Calculated properties

When Au(111)/trigonal La2O3(0001) is calculated with r²SCAN+rVV10 with HSE06 band edges (remark: this method failed a lab check: a barrier's change between two metals on one substrate), the ΦBn is 2.95 eV and the ΦBp is 2.32 eV. When the YIr2(110)/ScAlO3(001) interface is calculated with r²SCAN+rVV10, the closest atomic contact across the interface is 2.08 Å and the interfacial dipole is 0.726 eV.